Calculated properties

ordered LiSn0.5Ge0.5S2 in I-42m by r2SCAN+rVV10 => electron effective mass m* 0.37 m_e
CsPdTlAs2 in Cmcm by r2SCAN+rVV10 => enthalpy of formation -0.41 eV/atom
Ti2Be in I4/mcm by anisotropic Eliashberg theory in PBEsol => T_c (aniso. Eliashberg) 0.3 K
LiBaYTe3 in Cmcm, gap: HSE06, wavelength: 589, thickness: 500 by r2SCAN with independent particles and HSE06's gap, at long wavelengths => static refractive index in the independent-particle approximation 2.60, static birefringence Δn (IPA) 0.080